{"compound": "initially bare rutile SnO2(110), after replacing 4.7 O per nm² by S", "system": "reaction O(surface) + 1/2 S2(g) → S(surface) + 1/2 O2(g), 1.29 nm² cell", "method": "RPBE//r2SCAN+rVV10", "remark": "not checked against measurements; sensitive to the slab's thickness", "mean reaction energy between zero coverage and this coverage [eV]": 1.23}
{"compound": "(010) surface of NiSi (indexed in Pnma with b as the shortest axis), initially clean, following adsorption of 3.5 oxygen atoms per nm²", "system": "reaction 1/2 O2(g) → O(surface), 1.13 nm² cell", "method": "RPBE//r2SCAN+rVV10", "remark": "not checked against measurements; a rebuilt layer, which a real surface needn't reach; the starting surface has a lower form", "mean reaction energy between zero coverage and this coverage [eV]": -3.25, "avg. reaction energy, initial coverage 0.9 nm⁻², final coverage as stated [eV]": -3.34}
{"compound": "initially bare Si(100), with buckled dimers (p(2×2)), after adsorbing 10.2 S per nm²", "system": "reaction S(g) → S(surface), 1.18 nm² cell", "method": "r2SCAN+rVV10", "remark": "this method missed its lab check on metals; a rebuilt layer, which a real surface needn't reach", "mean reaction energy between zero coverage and this coverage [eV]": -4.71}
{"compound": "originally unterminated anatase TiO2(001) in which 10.9 oxygen atoms per nm² have each been exchanged for 2 fluorine", "system": "reaction O(surface) + 2 HF(g) → 2 F(surface) + H2O(g), 1.28 nm² cell", "method": "(RPA+rSE)@PBEsol//r2SCAN+rVV10", "remark": "not checked against measurements; a rebuilt layer, which a real surface needn't reach; rSE may overbind here; the starting surface has a lower form", "mean reaction energy between zero coverage and this coverage [eV]": -1.60}
{"compound": "diamond(100)-(2×1) surface with H on both atoms of every dimer, one each, following adsorption of 4.0 HF per nm²", "system": "reaction HF(g) → HF(surface, split or whole), 1.01 nm² cell", "method": "rev-vdW-DF2//r2SCAN+rVV10", "remark": "r2SCAN+rVV10 missed its lab check on metals; a rebuilt layer, which a real surface needn't reach", "mean reaction energy between zero coverage and this coverage [eV]": -0.02, "avg. reaction energy, initial coverage 3.0 nm⁻², final coverage as stated [eV]": -0.43}
{"compound": "initially bare Ag(100), after adsorbing 6.0 O per nm²", "system": "reaction H2O(g) → O(surface) + H2(g), 1.33 nm² cell", "method": "rev-vdW-DF2//r2SCAN+rVV10", "remark": "r2SCAN+rVV10 missed its lab check", "mean reaction energy between zero coverage and this coverage [eV]": 1.77}
{"compound": "HF-loaded (6.1 per nm²) GaN(10-10) with one F bound to each top Ga and one H bound to each top N", "system": "reaction HF(g) → HF(surface, split or whole), 0.99 nm² cell", "method": "rev-vdW-DF2//r2SCAN+rVV10", "remark": "not checked against measurements; a rebuilt layer, which a real surface needn't reach", "mean reaction energy between zero coverage and this coverage [eV]": -0.68, "avg. reaction energy, initial coverage 4.1 nm⁻², final coverage as stated [eV]": -0.88}
{"compound": "hydroxylated monoclinic ZrO2(001) with a bridging OH coverage of 7.5 per nm², in which 5.6 OH per nm² have been replaced by Br", "system": "reaction OH(surface) + HBr(g) → Br(surface) + H2O(g), 1.07 nm² cell", "method": "r2SCAN+rVV10", "remark": "not checked against measurements", "mean reaction energy between zero coverage and this coverage [eV]": 0.02, "avg. reaction energy, initial coverage 3.7 nm⁻², final coverage as stated [eV]": 0.11}